L21 ScPt2Sn, crystal structure from r2SCAN
functional: DFT-r2SCAN
remark: the lattice has imaginary phonons at 295 K in one or more functionals
ρ₀λ product (constant mean free path approximation): 10.2 ×10⁻¹⁶ Ω m²

Y5Pt3 (space group P6_3/mcm, No. 193), crystal structure from r2SCAN
functional: LAK
product of bulk resistivity and electron mean free path for current along a, with constant mean free path: 30.0 ×10⁻¹⁶ Ω m²
ρ₀λ product along c (constant mean free path approximation): 12.4 ×10⁻¹⁶ Ω m²
ρ×λ figure of merit (constant mean free path, from the isotropic average of the conductivity tensor): 20.4 ×10⁻¹⁶ Ω m²

lanthanum monoiodide (space group P6_3/mmc, No. 194), crystal structure from r2SCAN
functional: r2SCAN+SOC
remark: the structure isn't fully relaxed; without dispersion, so weakly bound layers or chains may lie too far apart
product of bulk resistivity and electron mean free path for current along a, with constant mean free path: 26.5 ×10⁻¹⁶ Ω m²
ρ₀λ product along c (constant mean free path approximation): 104 ×10⁻¹⁶ Ω m²
ρ×λ figure of merit (constant mean free path, from the isotropic average of the conductivity tensor): 35.3 ×10⁻¹⁶ Ω m²

B2 NiAl (space group Pm-3m)
functional: r2SCAN+SOC
remark: not checked against measurements
ρ₀λ product (constant mean free path approximation): 7.28 ×10⁻¹⁶ Ω m²

MnP-type MoAs (space group Pnma), r2SCAN structure, axes b < a < c
functional: r2SCAN+SOC
product of bulk resistivity and electron mean free path for current along a, with constant mean free path: 15.5 ×10⁻¹⁶ Ω m²
b-axis ρ₀λ figure of merit in the constant-mean-free-path approximation: 17.7 ×10⁻¹⁶ Ω m²
ρ₀λ product along c (constant mean free path approximation): 28.3 ×10⁻¹⁶ Ω m²
ρ×λ figure of merit (constant mean free path, from the isotropic average of the conductivity tensor): 19.2 ×10⁻¹⁶ Ω m²

W (space group Im-3m)
functional: DFT-PBEsol
remark: not checked against measurements
ρ₀λ product (constant mean free path approximation): 7.87 ×10⁻¹⁶ Ω m²

LiSrGe2 (space group Pnma, No. 62), relaxed using the r2SCAN functional, b the shortest axis and c the longest
functional: LAK
product of bulk resistivity and electron mean free path for current along a, with constant mean free path: 26.1 ×10⁻¹⁶ Ω m²
b-axis ρ₀λ figure of merit in the constant-mean-free-path approximation: 21.6 ×10⁻¹⁶ Ω m²
ρ₀λ product along c (constant mean free path approximation): 120 ×10⁻¹⁶ Ω m²
ρ×λ figure of merit (constant mean free path, from the isotropic average of the conductivity tensor): 32.3 ×10⁻¹⁶ Ω m²

Ba3Ge5 (space group Cmcm, No. 63), relaxed using the r2SCAN functional, b the shortest axis and c the longest
functional: DFT-HSE06
product of bulk resistivity and electron mean free path for current along a, with constant mean free path: 39.5 ×10⁻¹⁶ Ω m²
b-axis ρ₀λ figure of merit in the constant-mean-free-path approximation: 38.7 ×10⁻¹⁶ Ω m²
ρ₀λ product along c (constant mean free path approximation): 32.5 ×10⁻¹⁶ Ω m²
ρ×λ figure of merit (constant mean free path, from the isotropic average of the conductivity tensor): 36.6 ×10⁻¹⁶ Ω m²

L12 ZrIr3 (space group Pm-3m)
functional: DFT-HSE06
remark: not checked against measurements
ρ₀λ product (constant mean free path approximation): 9.41 ×10⁻¹⁶ Ω m²

Ta3S2 (space group Aem2, No. 39), structure optimized with r2SCAN, axes chosen so that b > a > c
functional: LAK
remark: its Fermi surface is small, so slight doping could change this greatly
product of bulk resistivity and electron mean free path for current along a, with constant mean free path: 272 ×10⁻¹⁶ Ω m²
b-axis ρ₀λ figure of merit in the constant-mean-free-path approximation: 1480 ×10⁻¹⁶ Ω m²
ρ₀λ product along c (constant mean free path approximation): 246 ×10⁻¹⁶ Ω m²
ρ×λ figure of merit (constant mean free path, from the isotropic average of the conductivity tensor): 356 ×10⁻¹⁶ Ω m²

cubic niobium carbide
functional: r2SCAN+SOC
remark: not checked against measurements
ρ₀λ product (constant mean free path approximation): 7.15 ×10⁻¹⁶ Ω m²

titanium arsenide (space group P6_3/mmc, No. 194), crystal structure from r2SCAN
functional: DFT-PBEsol
product of bulk resistivity and electron mean free path for current along a, with constant mean free path: 22.1 ×10⁻¹⁶ Ω m²
ρ₀λ product along c (constant mean free path approximation): 32.1 ×10⁻¹⁶ Ω m²
ρ×λ figure of merit (constant mean free path, from the isotropic average of the conductivity tensor): 24.6 ×10⁻¹⁶ Ω m²

La3HfBi5 (space group P63/mcm), r2SCAN structure
functional: DFT-HSE06
remark: without dispersion, so weakly bound layers or chains may lie too far apart
product of bulk resistivity and electron mean free path for current along a, with constant mean free path: 80.3 ×10⁻¹⁶ Ω m²
ρ₀λ product along c (constant mean free path approximation): 21.1 ×10⁻¹⁶ Ω m²
ρ×λ figure of merit (constant mean free path, from the isotropic average of the conductivity tensor): 41.5 ×10⁻¹⁶ Ω m²

Ir2P (space group Fm-3m)
functional: DFT-r2SCAN
remark: not checked against measurements; the lattice has imaginary phonons at 295 K in one or more functionals
ρ₀λ product (constant mean free path approximation): 9.18 ×10⁻¹⁶ Ω m²

MoNi4 (space group I4/m, No. 87), crystal structure from r2SCAN
functional: r2SCAN+SOC
product of bulk resistivity and electron mean free path for current along a, with constant mean free path: 12.3 ×10⁻¹⁶ Ω m²
ρ₀λ product along c (constant mean free path approximation): 8.93 ×10⁻¹⁶ Ω m²
ρ×λ figure of merit (constant mean free path, from the isotropic average of the conductivity tensor): 10.9 ×10⁻¹⁶ Ω m²

NbPt3 (space group P2_1/m, No. 11), r2SCAN-relaxed structure, a < b < c
functional: DFT-HSE06
ρ×λ figure of merit (constant mean free path, from the isotropic average of the conductivity tensor): 26.5 ×10⁻¹⁶ Ω m²

CaCu2Ge2 (space group I4/mmm, No. 139)
functional: TASK
remark: not checked against measurements
product of bulk resistivity and electron mean free path for current along a, with constant mean free path: 14.7 ×10⁻¹⁶ Ω m²
ρ₀λ product along c (constant mean free path approximation): 9.95 ×10⁻¹⁶ Ω m²
product of bulk resistivity and electron mean free path, averaged over current directions, with constant mean free path: 12.7 ×10⁻¹⁶ Ω m²

AgCuO2 (space group C2/m, No. 12), r2SCAN-optimized geometry with lattice parameters b < c < a
functional: DFT-r2SCAN
remark: its Fermi surface is small, so slight doping could change this greatly; it has a gap, or nearly one, in some functional, so may be no metal; the lattice has imaginary phonons at 295 K in one or more functionals
ρ×λ figure of merit (constant mean free path, from the isotropic average of the conductivity tensor): 171 ×10⁻¹⁶ Ω m²

Pd5Ga3 (space group Pbam, No. 55), structure optimized with r2SCAN, axes chosen so that b > a > c
functional: DFT-HSE06
product of bulk resistivity and electron mean free path for current along a, with constant mean free path: 19.2 ×10⁻¹⁶ Ω m²
b-axis ρ₀λ figure of merit in the constant-mean-free-path approximation: 20.5 ×10⁻¹⁶ Ω m²
ρ₀λ product along c (constant mean free path approximation): 15.0 ×10⁻¹⁶ Ω m²
ρ×λ figure of merit (constant mean free path, from the isotropic average of the conductivity tensor): 17.9 ×10⁻¹⁶ Ω m²

BaNi2P2 (space group I4/mmm), r2SCAN structure
functional: r2SCAN+SOC
product of bulk resistivity and electron mean free path for current along a, with constant mean free path: 8.18 ×10⁻¹⁶ Ω m²
ρ₀λ product along c (constant mean free path approximation): 25.9 ×10⁻¹⁶ Ω m²
ρ×λ figure of merit (constant mean free path, from the isotropic average of the conductivity tensor): 10.6 ×10⁻¹⁶ Ω m²

Zr5Sn3C (space group P6_3/mcm, No. 193), crystal structure from r2SCAN
functional: LAK
product of bulk resistivity and electron mean free path for current along a, with constant mean free path: 31.7 ×10⁻¹⁶ Ω m²
ρ₀λ product along c (constant mean free path approximation): 14.0 ×10⁻¹⁶ Ω m²
ρ×λ figure of merit (constant mean free path, from the isotropic average of the conductivity tensor): 22.3 ×10⁻¹⁶ Ω m²

MoP4 (space group C2/c), r2SCAN structure, axes a < c < b
functional: DFT-r2SCAN
remark: its Fermi surface is small, so slight doping could change this greatly
ρ×λ figure of merit (constant mean free path, from the isotropic average of the conductivity tensor): 174 ×10⁻¹⁶ Ω m²

NiSi2 (space group Fm-3m)
functional: DFT-HSE06
remark: not checked against measurements
ρ₀λ product (constant mean free path approximation): 13.9 ×10⁻¹⁶ Ω m²

BaCuSb (space group P6_3/mmc, No. 194), crystal structure from r2SCAN
functional: DFT-r2SCAN
remark: without dispersion, so weakly bound layers or chains may lie too far apart; its Fermi surface is small, so slight doping could change this greatly; it has a gap, or nearly one, in some functional, so may be no metal
product of bulk resistivity and electron mean free path for current along a, with constant mean free path: 310 ×10⁻¹⁶ Ω m²
ρ₀λ product along c (constant mean free path approximation): 698 ×10⁻¹⁶ Ω m²
ρ×λ figure of merit (constant mean free path, from the isotropic average of the conductivity tensor): 380 ×10⁻¹⁶ Ω m²

Ba2Mg3Si4 (space group C2/m, No. 12), relaxed using the r2SCAN functional, b the shortest axis and c the longest
functional: DFT-HSE06
ρ×λ figure of merit (constant mean free path, from the isotropic average of the conductivity tensor): 105 ×10⁻¹⁶ Ω m²

BaRhGe3 (space group I4mm), r2SCAN structure
functional: DFT-r2SCAN
product of bulk resistivity and electron mean free path for current along a, with constant mean free path: 22.3 ×10⁻¹⁶ Ω m²
ρ₀λ product along c (constant mean free path approximation): 16.7 ×10⁻¹⁶ Ω m²
ρ×λ figure of merit (constant mean free path, from the isotropic average of the conductivity tensor): 20.1 ×10⁻¹⁶ Ω m²

Cu2HfIn (space group Fm-3m, No. 225)
functional: RPBE
remark: not checked against measurements
ρ₀λ product (constant mean free path approximation): 12.8 ×10⁻¹⁶ Ω m²

Ba3Al5 (space group P6_3/mmc, No. 194), crystal structure from r2SCAN
functional: r2SCAN+SOC
product of bulk resistivity and electron mean free path for current along a, with constant mean free path: 40.7 ×10⁻¹⁶ Ω m²
ρ₀λ product along c (constant mean free path approximation): 25.8 ×10⁻¹⁶ Ω m²
ρ×λ figure of merit (constant mean free path, from the isotropic average of the conductivity tensor): 34.1 ×10⁻¹⁶ Ω m²

Hf2Be17 (space group R-3m, No. 166), crystal structure from r2SCAN
functional: r2SCAN+SOC
product of bulk resistivity and electron mean free path for current along a, with constant mean free path: 18.3 ×10⁻¹⁶ Ω m²
ρ₀λ product along c (constant mean free path approximation): 18.7 ×10⁻¹⁶ Ω m²
ρ×λ figure of merit (constant mean free path, from the isotropic average of the conductivity tensor): 18.4 ×10⁻¹⁶ Ω m²

Ba3Ge2N2 (space group P21/m), r2SCAN structure, axes b < a < c
functional: DFT-PBEsol
remark: without dispersion, so weakly bound layers or chains may lie too far apart
ρ×λ figure of merit (constant mean free path, from the isotropic average of the conductivity tensor): 56.6 ×10⁻¹⁶ Ω m²

Pd5TlAs (space group P4/mmm), r2SCAN structure
functional: DFT-r2SCAN
product of bulk resistivity and electron mean free path for current along a, with constant mean free path: 39.3 ×10⁻¹⁶ Ω m²
ρ₀λ product along c (constant mean free path approximation): 26.5 ×10⁻¹⁶ Ω m²
ρ×λ figure of merit (constant mean free path, from the isotropic average of the conductivity tensor): 33.9 ×10⁻¹⁶ Ω m²

RhZn (space group Pm-3m), r2SCAN structure
functional: r2SCAN+SOC
ρ₀λ product (constant mean free path approximation): 7.30 ×10⁻¹⁶ Ω m²